Simulation summary

## ordered Cd0.5Hg0.5Se (#156), 2/2 superlattice
SCAN0 results
theoretical E_g: 1.22 eV

## calcium gold silicide CaAuSi (#187)
r2SCAN results
calculated density: 6.862 g/cm³
average nearest-neighbor distance: 2.722 Å
lattice parameter along the a axis: 4.311 Å
lattice constant c: 3.986 Å
mean distance between the calcium site and the 12 closest atoms: 3.189 Å

## RuRh4Al5 (P4/mmm)
r2SCAN results
phonon contribution to the basal-plane electrical resistivity at 300 K: 5.413 micro-ohm cm
c-axis resistivity due to electron-phonon scattering at 300 K: 5.182 micro-ohm cm
electron-phonon coupling constant λ: 0.107
electron mean free path λ (300 K): 46.25 nm

## sodium bismuth selenide NaBiSe2 (#166)
HSE12s results
volume: 26.9 Å3/atom